DFT results

Crystal, Space group, Method, min. optical phonon freq. at Γ (imag. as negative) [cm^-1]
Ti2SiGe, "C2/m, No. 12", PET-MAD-S 1.6 (machine-learned potential), 46.12